Calculated properties

MnNi4Sc(100) slab (space group F-43m) by r²SCAN → work function 4.37 eV
BCLi (space group I41md) by r²SCAN → formation energy -0.05 eV per atom
CuFeVO5 (space group Pnnm) by r²SCAN → volume 13.5 Å³ per atom
AlCaCo2Si2 (space group Cmmm) by r²SCAN → net magnetic moment 0.00 μB per atom
GeMnTe3 (space group R-3) by r²SCAN → computed band gap 0.00 eV
FeRu (space group P-6m2) by r²SCAN → density 10.11 g/cm³, energy above competing phases 139 meV/atom, cohesive energy 5.34 eV/atom, states at Fermi level 0.74 per eV per atom
MoO6Zr2 (space group P21/c) by r²SCAN (remark: the magnetic order is undecided) → net magnetic moment 0.22 μB per atom
MnMo (space group Fd-3m) by r²SCAN → net magnetic moment 0.00 μB per atom
CO6Si2 (space group P21/c) by r2SCAN+rVV10 → volume 13.6 Å³ per atom
Co4GeNb5 (space group Imma) by r²SCAN → formation energy -0.17 eV per atom
Ba2CuN3Zr (space group P-1) by r²SCAN → net magnetic moment 0.00 μB per atom
Nd2O6TiV (space group C2/m) by r²SCAN (remark: 4f moments left out) → net magnetic moment 0.00 μB per atom
CLu3Tl (space group Pm-3m) by r²SCAN → formation energy -0.65 eV per atom
MnMoN (space group P4/nmm) by r²SCAN → largest atomic moment 2.96 μB, magnetisation 0.00 T, size of the spin polarisation at Fermi level 0.00 %, lead of parallel spins over the best other order -98 meV per magnetic atom
CoPb4Pd4Zr4 (space group P-42m) by r²SCAN (remark: the magnetic order is undecided) → largest atomic moment 1.29 μB, magnetisation 0.05 T, size of the spin polarisation at Fermi level 36 %, lead of parallel spins over the best other order 0.0 meV per magnetic atom
GaMnPd (space group P63/mmc) by r²SCAN → net magnetic moment 1.35 μB per atom
MoN9(310) slab (space group I4/m) by r²SCAN → work function 4.14 eV
IrO6YZr (space group I4mm) by r²SCAN → net magnetic moment 0.00 μB per atom
MgN5NaTa2Zn (space group Cc) by HSE06 → net magnetic moment 0.00 μB per atom
Cr11SiTa4Ti2 (space group P-3m1) by r²SCAN → computed band gap 0.00 eV
Li2N5Ti2V (space group P-1) by r²SCAN → formation energy -1.36 eV per atom
Ba2CoNi4Ge4 (space group C2/m), (001) surface by r²SCAN → surface energy 0.51 J/m²
La3SbSe4Sr (space group P21/m) by r²SCAN → formation energy -2.14 eV per atom
CoSi2Sn2 (space group P-3m1) by r²SCAN → net magnetic moment 0.00 μB per atom